Calculated properties

With r2SCAN+U, we obtain for rhombohedral TaFeCdCaO6 (R3, #146) an average volume per atom of 11.8 Å³/atom. With r2SCAN+rVV10, we obtain for trigonal Sn5InSb6 (P3m1, #156) an average interband ε_2 from 800 to 2500 nm of 100.2, a mean absorption cross section per unit volume of a small sphere in water at wavelengths from 700 to 1350 nm of 1.6 μm² per μm³ and a mean absorption cross section per unit volume of a small sphere in water at wavelengths from 400 to 700 nm of 6.1 μm² per μm³. Calculations on rhombohedral WTe2 (R-3m, #166) with r2SCAN+rVV10 yield an incompressibility of 39 GPa. Calculations on a (10-10)-oriented surface of trigonal Cu2YGdO4 (P-3m1, #164) with DFT-r2SCAN yield an ionization potential of 4.81 eV. With DFT-r2SCAN, we obtain for Lu3As2Se (Immm) a calculated density of 9.23 g/cm³, an energy above the lowest-energy combination of other phases of -7 meV per atom, a cohesive energy (E_coh) of 5.34 eV per atom and a density of states at the Fermi energy of 0.24 per eV per atom. With DFT-r2SCAN, we obtain for rhombohedral Sc4S3Cl2 (R-3m, #166) an incompressibility of 34 GPa. Calculations on orthorhombic CuYO2 (Pnnm, #58) (temperature: 300) with DFT-HSE06 yield a BTE-predicted c-direction phonon thermal conductivity κ_ph at room temperature in HSE06 of 6.41 W/(m K). With Boltzmann equation in PET-MAD, on a structure that the potential relaxed and DFT didn't, we obtain for rhombohedral Pt2MgBaO6 (R-3, #148) (temperature: 300) a fractional contribution of the wave-like channel to κ_ph at room temperature from the BTE using a machine-learning potential (MLP) of 1.11 %, a MLIP-BTE ratio of four-phonon to total scattering for heat-conducting modes at room temperature of 4.7 %, a Λ at κ_cum/κ_L = 0.5 (MLP-based phonon BTE, 300 K) of 36.0 nm, a phonon thermal conductivity along a at room temperature from the BTE with MLIP force constants of 12.67 W/(m K), a bb component of the lattice thermal conductivity tensor at room temperature (BTE with MLIP force constants) of 12.67 W/(m K) and a c-axis lattice thermal conductivity at room temperature from the Boltzmann transport equation with a machine-learned potential of 4.33 W/(m K).